Simulation summary

rSCAN run on Si, (110) slab, hydrogen-terminated film, 7.7 Å thick finished: γ (relative to bulk and molecular H₂) = 0.115 J/m²
DFT-PBE run on 2H-SiC (P6₃mc), (10-10) slab, hydrogen-terminated film, 13.3 Å thick (remark: doubtful: it includes the strain energy of another functional's geometry) finished: γ (relative to bulk and molecular H₂) = -0.104 J/m²
DFT (r2SCAN) run on Ge5Si (Imm2), (010) surface, 18.2 Å film, hydrogen-capped finished: γ (relative to bulk and molecular H₂) = 0.345 J/m²
PET-OMat-S (machine-learned potential) run on Ge-III, (001) slab, hydrogen-terminated film, 9.0 Å thick finished: γ (relative to bulk and molecular H₂) = 0.368 J/m²
SevenNet-l3i5 (machine-learned potential) run on ordered Si₀.₅Ge₀.₅ (Iba2), (100) slab, hydrogen-terminated film, 13.5 Å thick finished: γ (relative to bulk and molecular H₂) = 0.216 J/m²
DFT-PBEsol run on ordered Si₀.₅Sn₀.₅ (Imm2), (100) slab, hydrogen-terminated film, 4.2 Å thick finished: γ (relative to bulk and molecular H₂) = 0.260 J/m²
DFT (r2SCAN) run on SnSi₂Ge₃ (I-4m2), (100) slab, hydrogen-terminated film, 8.1 Å thick finished: γ (relative to bulk and molecular H₂) = 0.259 J/m²
DFT (r2SCAN) run on ordered Sn₀.₅Ge₀.₅ (R-3m), (0001) slab, hydrogen-terminated film, 14.1 Å thick (remark: doubtful: it includes the strain energy of another functional's geometry) finished: γ (relative to bulk and molecular H₂) = 0.448 J/m²